DFT results

Zn₅CdS₆ [Cm] was studied in Stillinger-Weber (force field), where its cell volume per atom equals 21 Å³ per atom.

stannite GaZn₂CuS₄ (+2% [001] uniaxial strain, lateral dimensions fixed) was studied in PBE+rVV10L, where its computed minimum direct band gap equals 1.262 eV.

When Sb (R-3m) is measured, the bulk modulus is 39.7 GPa. Within DFT-PBEsol, simple cubic elemental antimony is found to have a compression modulus of 65 GPa.

TlAsF6 [R-3] (on the lattice of KAsF6) was studied in r2SCAN+rVV10, where its CBM effective mass equals 0.96 m₀.

CoFe₆Mn [P4/mmm] ((001) biaxial strain, ε = -0.5%) was studied in MEAM (force field), where its cell volume per atom equals 12 Å³ per atom.

Within MACE-MPA-0 (machine-learned potential), SnGeSiN4 [Pm] is found to have a ΔHf of -0.3 eV per atom.

Al₄SbPAs₂ [Pm] (uniaxial [001] strain of +0.75%) was studied in DFT-PBEsol (remark: without LO-TO splitting), where its ω_max(Γ) equals 399 cm-1.

AlGa₃N₄ [Pmc2₁] was studied in GFN1-xTB (tight binding), where its cell volume per atom equals 13 Å³ per atom.

Within PBE+U, GaYEuSi₃ [Pnma] is found to have a cell volume per atom of 22 Å³ per atom.

Within DFT (r2SCAN), V2ZrTiN4 [Pmm2] (remark: doubtful: it includes the strain energy of another functional's geometry) is found to have a ΔHf of -1.5 eV per atom.

A sheet of P (+1.6% uniaxial strain along a shortest lattice vector) was studied in RPBE (remark: without LO-TO splitting), where its ω_max(Γ) equals 446 cm-1.

A sheet of WS2 (-0.5% uniaxial strain along a shortest lattice vector) was studied in DFT-PBE, where its valence band maximum below the vacuum level equals 5.7 eV.